First-principles data

Within DFT-r2SCAN, NiAs-type chromium monoselenide in No. 194 is found to have a crystal density of 5.65 g cm⁻³, a cohesive energy (E_coh) of 3.69 eV/atom and a density of states at the Fermi level of 0.313 per eV per atom. When CrSe (P63/mmc) is measured, the density is 6.1 g/cm³.
Within DD-r²SCANH with spin-orbit coupling, anti-K2NiF4-type Ca4As2O is found to have a DD-r²SCANH Eg(min. direct) − Eg(fundamental) of 0.26 eV.
Within DFT-r2SCAN, NaLiSrFeN2 in No. 118 is found to have a crystal density of 3.31 g cm⁻³, a cohesive energy (E_coh) of 3.45 eV/atom and a density of states at the Fermi level of 0.507 per eV per atom.
the chromium tungsten fluoride CrWF6 in No. 148 was studied in DFT-r2SCAN, where its magnetization μ_0M (r2SCAN) equals 0.00 T.